First-principles data

r²SCAN+rVV10 predicts that HfSeTe [P6̄m2] (constrained to the MoSeTe lattice) has a DOS within ~0.2 eV of EF of 0.696 states/eV per atom.